First-principles data

Ge(100)-(2×1), with one Cl on each dimer atom, etch step (*Ge)2GeCl2 + HF(g) → (*Ge)GeCl2F + *GeH (HF breaking the Ge-Ge back bond; once the site has reacted with 1 Cl2), 1.28 nm² cell by transition-state theory on RPBE//r2SCAN+rVV10 (remark: r2SCAN+rVV10 missed its lab check on barriers; includes the strain of a crowded layer; this method's largest rise lies between other states) => decadic logarithm of the barrier-crossing frequency per vacant site in s⁻¹ from the gas at 1 Torr and 25 °C -5.2, decadic logarithm of the barrier-crossing frequency per vacant site in s⁻¹ from the gas at 1 Torr and 250 °C -1.3, decadic logarithm of the barrier-crossing frequency per vacant site in s⁻¹ from the gas at 1 Torr and 600 °C 1.0
a-SiO2 slab with a surface OH concentration of 4.1 per nm², reaction O-H* + SiI4 → O-SiI3* + HI (first ligand exchange), computational cell spanning 1.45 nm^2 by transition-state theory on RPBE//r2SCAN+rVV10 (remark: r2SCAN+rVV10 missed its lab check on barriers; one patch of a glass that a learned potential made) => log10 of the number of barrier crossings per second per free site from the gas at 1 Torr and 100 °C -20.8, log10 of the number of barrier crossings per second per free site from the gas at 1 Torr and 200 °C -16.6, log10 of the number of barrier crossings per second per free site from the gas at 1 Torr and 300 °C -13.8, log10 of the number of barrier crossings per second per free site from the gas at 1 Torr and 400 °C -11.9
Si(100)-(2×1) slab fully H-capped at the dimers, one H per dimer atom, etch step (*Si)SiCl3 + Cl(g) → *Si• + SiCl4(g) (Cl• breaking the last Si-Si back bond; once the site has reacted with 2 HCl), in-plane supercell area: 1.18 nm2 by transition-state theory on HSE06-D3(BJ)//r2SCAN+rVV10 (remark: this method missed its lab check on barriers; a barrierless path may exist; its electronic state is in doubt; semilocal DFT tends to lower or remove radicals' barriers; the path was followed in a higher electronic state; without the halogen atom's spin-orbit coupling) => common logarithm of the reaction frequency per free site in s⁻¹ at 25 °C, gas supplied at 1 Torr -0.5, common logarithm of the reaction frequency per free site in s⁻¹ at 250 °C, gas supplied at 1 Torr 1.6, common logarithm of the reaction frequency per free site in s⁻¹ at 600 °C, gas supplied at 1 Torr 2.8
β-Si3N4(0001) surface with 6.0 Si-H and 6.0 NH groups per nm², etch step (*N)2(*NH)SiH + HF(g) → (*N)2SiHF···*NH2 (HF adding across the Si-N back bond (to *NH)), lateral cell size: 1.50 nm² by transition-state theory on rev-vdW-DF2//r2SCAN+rVV10 (remark: r2SCAN+rVV10 missed its lab check on barriers) => decadic logarithm of the barrier-crossing frequency per vacant site in s⁻¹ from the gas at 1 Torr and 25 °C -8.0, decadic logarithm of the barrier-crossing frequency per vacant site in s⁻¹ from the gas at 1 Torr and 250 °C -3.6, decadic logarithm of the barrier-crossing frequency per vacant site in s⁻¹ from the gas at 1 Torr and 600 °C -1.2, log₁₀ of the surface reaction rate constant k (s⁻¹) from the adsorbed state at 25 °C -5.4, log₁₀ of the surface reaction rate constant k (s⁻¹) from the adsorbed state at 250 °C 2.1, log₁₀ of the surface reaction rate constant k (s⁻¹) from the adsorbed state at 600 °C 6.1